Computed values

## InGaZnO4 in the amorphous phase, O atom (bonded to 2 In and 1 Zn; 2.86 Å from the defect) at interstitial H (charge +1; as a hydroxyl; nearest metals Ga at 2.4 Å, In at 2.6 Å, Ga at 2.8 Å, Ga at 2.9 Å and Zn at 3.0 Å)
LAK on r²SCAN geometries results
remark: such values missed their lab check; a learned potential made the glass; includes a lasting rearrangement of the glass
quadrupole coupling C_Q of ¹⁷O: 4.80 MHz